Computed values

compound & symmetry & system & functional & result \\
\hline
MnIr$_{4}$Ga$_{3}$ & I4/mmm, No. 139 & neutral Mn vacancy (VMn), periodic cell with 32 atoms & PBEsol+DMFT & largest lasting moment of a d shell in the paramagnet 3.832 μB; largest instantaneous moment of a d shell 3.959 μB \\
HfTiBr$_{6}$ & P$\bar{3}$1m, No. 162 & neutral interstitial H (H$_{\mathrm{i}}$), periodic cell with 24 atoms & LDA & density of states within about 0.4 eV of the Fermi level 0.436 states/eV per atom; spin polarisation near the Fermi level 34.43 %; net spin moment of the cell 0.967 μB; largest spin moment on one atom 0.891 μB \\
scrutinyite (PbO$_{2}$) & - & S atom occupying an O lattice site (SO), 1 out of 16 & r²SCAN & lattice constant a 5.078 Å; lattice constant b 6.106 Å; lattice constant c 5.556 Å; mean distance from the doped site to its 3 nearest neighbours 2.507 Å; change in volume per atom 4.688 % \\
BaRu$_{2}$O$_{8}$ & P$\bar{1}$, No. 2 & N atom occupying an O lattice site (NO) (site 3 of 3), 1 out of 24 & GAM & density of states within about 0.4 eV of the Fermi level 0.470 states/eV per atom; spin polarisation near the Fermi level 60.41 %; net spin moment of the cell 5 μB; largest spin moment on one atom 0.546 μB \\